- hydroxylated α-Al2O3(0001) slab bearing 15.3 bridging OH per square nanometer of surface, loss peak (mostly the O-H stretch of OH bonded to two Al; the lower in wavenumber of 2 such) in the infrared difference spectrum (after less before, reacting groups only, field normal to the surface, 20 cm-1 line width) of the step O-H* + MoF6 → O-MoF5* + HF, computational cell 1.4 nm² in area: r²SCAN+rVV10 (remark: not checked against measurements; the product may have lower forms) infrared intensity lost (per cell, as that of one line of the same height) 2.3 km/mol
- low-cristobalite SiO2(101) (single-silanol coverage: 4.9 nm⁻²), loss peak (mostly the O-H stretch of OH bonded to Si; the higher in wavenumber of 2 such) in the infrared difference spectrum (after less before, reacting groups only, field normal to the surface, 20 cm-1 line width) of the step O-SiH2I* + H2O → O-SiH2(OH)* + HI (earlier: SiH2I2 binds at O-H and loses I as HI), computational cell 1.6 nm² in area: r²SCAN+rVV10 (remark: not checked against measurements; the product may have lower forms) infrared intensity lost (per cell, as that of one line of the same height) 38 km/mol